| Formula | Space group | Case | Functional | Remark | Result |
|---|---|---|---|---|---|
| Zr4Sr3BaO12 | Pm, No. 6 | - | PBEsol0 | - | calculated band gap 5.8 eV |
| TiSn2S3Se3 | R3 | sheet, 1 layer | r2SCAN+D3(BJ) | doubtful | electron affinity 6.0 eV |
| Zr8CN7 | P-1, No. 2 | neutral C self-interstitial, 32-atom cell, from the pure elements | PET-MAD-S 1.6 (machine-learned potential) | - | defect formation energy 4.1 eV |
| MnNbAs2 | P-3m1 | (11-20) surface, 3.4 Å film | PBEsol | - | surface energy 1.2 J/m2 |
| PbSnCdCl6 | P312, No. 149 | - | PBEsol | - | energy of formation -1.1 eV/atom |
| orthorhombic PtSi | Pnma, No. 62 | - | PBE | - | density of states within about 0.2 eV of the Fermi level 0.244 states/eV per atom |
| Ti2Cu | I4/mmm | (001) surface, 10.6 Å film | r2SCAN | - | surface energy 2.8 J/m2 |
| Na3HF2 | C2/m | (001) surface, 19.0 Å film | LDA | - | ionization energy 4.7 eV |